Task: estimate the PBEsol result for orthorhombic Bi<sub>3</sub>GeO<sub>7</sub> (space group No. 20).
Answer: density of states within about 0.4 eV of the Fermi energy 0.284 states/eV per atom